When the pyrochlore Cd2Ru2O7(211) surface is calculated with r²SCAN, the specific surface energy is 1.4 J m-2.
When the (01-12) surface of Ba2SrTeO6 [R-3] is calculated with band alignment (HSE06, as a correction to r2SCAN) (remark: from the mean of two faces 0.8 eV apart; about 1.3 eV less on a face of like energy), the HSE06 hole injection barrier from cubic SiC is -1.00 eV and the minimum band offset relative to cubic SiC at the most stable surface (HSE06) is -1.00 eV.
We ran r²SCAN on GdTh5 [Cmmm, orthorhombic] and found that its modulus of elasticity in shear is 35 GPa and its tensile modulus is 85 GPa.
We ran RPBE on the (100) surface of LaRh2Sn4 [Pnma] and found that its ΔE_CO* (RPBE) is -1.022 eV.